Calculated properties

We ran DFT (r2SCAN) on Ca3AgGa3Ge2 [P-62m] and found that its interband ε2 (3 eV) is 13 and its interband ε2 (5 eV) is 5.6.
We ran DFT (r2SCAN) on Ti3Nb3Al2 [Pmmm] and found that its interband ε2 (0.5 eV) is 78, its interband ε2 (0.75 eV) is 55, its interband ε2 (1 eV) is 41, its interband ε2 (1.25 eV) is 36, its interband ε2 (1.5 eV) is 33 and its interband ε2 (2 eV) is 29.
When CaRhIrGe2 [I-4m2] is calculated with DFT (r2SCAN), the interband ε2 (3 eV) is 11 and the interband ε2 (5 eV) is 7.3.
When BaCuSi2 [Pmmn] is calculated with DFT (r2SCAN), the interband ε2 (0.5 eV) is 10, the interband ε2 (0.75 eV) is 8.4, the interband ε2 (1 eV) is 11, the interband ε2 (1.25 eV) is 14, the interband ε2 (1.5 eV) is 12 and the interband ε2 (2 eV) is 12.
We ran DFT (r2SCAN) on Zr2Mn3Ir [R-3m] and found that its interband ε2 (0.5 eV) is 52, its interband ε2 (0.75 eV) is 35, its interband ε2 (1 eV) is 30, its interband ε2 (1.25 eV) is 27, its interband ε2 (1.5 eV) is 28 and its interband ε2 (2 eV) is 27.
When Rb2KZnF6 [I4/m] is calculated with DFT (r2SCAN), the interband ε2 (0.5 eV) is 0.00, the interband ε2 (0.75 eV) is 0.00, the interband ε2 (1 eV) is 0.19, the interband ε2 (1.25 eV) is 1.6, the interband ε2 (1.5 eV) is 1.2 and the interband ε2 (2 eV) is 0.05.
We ran DFT (r2SCAN) on Ti2WSi2 [P4/mbm] and found that its interband ε2 (3 eV) is 18 and its interband ε2 (5 eV) is 8.4.
We ran DFT (r2SCAN) on Ru4RhGa5 [P4/mmm] and found that its interband ε2 (0.5 eV) is 41, its interband ε2 (0.75 eV) is 16, its interband ε2 (1 eV) is 9.0, its interband ε2 (1.25 eV) is 7.7, its interband ε2 (1.5 eV) is 6.3 and its interband ε2 (2 eV) is 6.9.
When pyrite-type IrO2 is calculated with DFT (r2SCAN), the interband ε2 (3 eV) is 3.1 and the interband ε2 (5 eV) is 5.4.
When Hf5Sn3S [P6_3/mcm] is calculated with DFT (r2SCAN), the interband ε2 (0.5 eV) is 53, the interband ε2 (0.75 eV) is 47, the interband ε2 (1 eV) is 30, the interband ε2 (1.25 eV) is 21, the interband ε2 (1.5 eV) is 20 and the interband ε2 (2 eV) is 21.
We ran DFT (r2SCAN) on Y2Ir2Zn15 [R-3m] and found that its interband ε2 (0.5 eV) is 137, its interband ε2 (0.75 eV) is 101, its interband ε2 (1 eV) is 59, its interband ε2 (1.25 eV) is 42, its interband ε2 (1.5 eV) is 27 and its interband ε2 (2 eV) is 17.
When Ag2Zn4Al3 [P3m1] is calculated with DFT (r2SCAN), the interband ε2 (3 eV) is 5.8 and the interband ε2 (5 eV) is 1.8.
We ran DFT (r2SCAN) on La2ScHfP4 [P2/m] and found that its interband ε2 (0.5 eV) is 2.5, its interband ε2 (0.75 eV) is 0.64, its interband ε2 (1 eV) is 0.42, its interband ε2 (1.25 eV) is 4.4, its interband ε2 (1.5 eV) is 6.8 and its interband ε2 (2 eV) is 9.2.
We ran DFT (r2SCAN) on Sc3Zr [Imm2] and found that its interband ε2 (3 eV) is 12 and its interband ε2 (5 eV) is 4.4.
We ran DFT (r2SCAN) on Y2Rh3CuGe4 [P-4m2] and found that its interband ε2 (3 eV) is 8.3 and its interband ε2 (5 eV) is 7.5.
We ran DFT (r2SCAN) on Ni4Cu3Zn2 [C2/m] and found that its interband ε2 (0.5 eV) is 57, its interband ε2 (0.75 eV) is 47, its interband ε2 (1 eV) is 38, its interband ε2 (1.25 eV) is 30, its interband ε2 (1.5 eV) is 24 and its interband ε2 (2 eV) is 17.
When Ni3Pt [C2/m] is calculated with DFT (r2SCAN), the interband ε2 (0.5 eV) is 84, the interband ε2 (0.75 eV) is 61, the interband ε2 (1 eV) is 42, the interband ε2 (1.25 eV) is 37, the interband ε2 (1.5 eV) is 36 and the interband ε2 (2 eV) is 22.
We ran DFT (r2SCAN) on Ru2AuGa3 [P4/mmm] and found that its interband ε2 (0.5 eV) is 32, its interband ε2 (0.75 eV) is 26, its interband ε2 (1 eV) is 24, its interband ε2 (1.25 eV) is 16, its interband ε2 (1.5 eV) is 18 and its interband ε2 (2 eV) is 17.
When BaFe2Ga9 [P6/mmm] is calculated with DFT (r2SCAN), the interband ε2 (3 eV) is 22 and the interband ε2 (5 eV) is 9.0.
We ran DFT (r2SCAN) on LaYCuZn [F-43m] and found that its interband ε2 (3 eV) is 12 and its interband ε2 (5 eV) is 7.7.
When BaRuAuP [P4/nmm] is calculated with DFT (r2SCAN), the interband ε2 (3 eV) is 10 and the interband ε2 (5 eV) is 6.7.
We ran DFT (r2SCAN) on Mg3In3Sn2 [Pmmm] and found that its interband ε2 (0.5 eV) is 122, its interband ε2 (0.75 eV) is 70, its interband ε2 (1 eV) is 59, its interband ε2 (1.25 eV) is 39, its interband ε2 (1.5 eV) is 27 and its interband ε2 (2 eV) is 22.
When LaRuGa [C2/m] is calculated with DFT (r2SCAN), the interband ε2 (0.5 eV) is 63, the interband ε2 (0.75 eV) is 40, the interband ε2 (1 eV) is 28, the interband ε2 (1.25 eV) is 24, the interband ε2 (1.5 eV) is 21 and the interband ε2 (2 eV) is 19.
We ran DFT (r2SCAN) on CaAu2In3 [Pmc21] and found that its interband ε2 (0.5 eV) is 111, its interband ε2 (0.75 eV) is 79, its interband ε2 (1 eV) is 65, its interband ε2 (1.25 eV) is 60, its interband ε2 (1.5 eV) is 35 and its interband ε2 (2 eV) is 21.
We ran DFT (r2SCAN) on RuZn15 [P-6m2] and found that its interband ε2 (3 eV) is 23 and its interband ε2 (5 eV) is 4.2.
We ran DFT (r2SCAN) on La2Pt3AgGe4 [P-4m2] and found that its interband ε2 (0.5 eV) is 48, its interband ε2 (0.75 eV) is 35, its interband ε2 (1 eV) is 25, its interband ε2 (1.25 eV) is 20, its interband ε2 (1.5 eV) is 17 and its interband ε2 (2 eV) is 12.
We ran DFT (r2SCAN) on ScPt2Ge [Cmcm] and found that its interband ε2 (3 eV) is 16 and its interband ε2 (5 eV) is 9.9.
We ran DFT (r2SCAN) on RuIr [P-6m2] and found that its interband ε2 (0.5 eV) is 99, its interband ε2 (0.75 eV) is 61, its interband ε2 (1 eV) is 47, its interband ε2 (1.25 eV) is 41, its interband ε2 (1.5 eV) is 44 and its interband ε2 (2 eV) is 45.
When Pd2CuAu [P4/mmm] is calculated with DFT (r2SCAN), the interband ε2 (0.5 eV) is 36, the interband ε2 (0.75 eV) is 30, the interband ε2 (1 eV) is 28, the interband ε2 (1.25 eV) is 25, the interband ε2 (1.5 eV) is 23 and the interband ε2 (2 eV) is 15.
We ran DFT (r2SCAN) on VRh6Al [P4/mmm] and found that its interband ε2 (3 eV) is 17 and its interband ε2 (5 eV) is 5.9.
We ran DFT (r2SCAN) on Ca2Al2Ge3 [C2/m] and found that its interband ε2 (0.5 eV) is 20, its interband ε2 (0.75 eV) is 8.9, its interband ε2 (1 eV) is 7.6, its interband ε2 (1.25 eV) is 5.5, its interband ε2 (1.5 eV) is 6.8 and its interband ε2 (2 eV) is 11.
When SrLa3Mn4O12 [Im-3m] is calculated with r2SCAN+U, the interband ε2 (0.5 eV) is 2.8, the interband ε2 (0.75 eV) is 2.6, the interband ε2 (1 eV) is 2.7, the interband ε2 (1.25 eV) is 3.1, the interband ε2 (1.5 eV) is 3.9 and the interband ε2 (2 eV) is 3.2.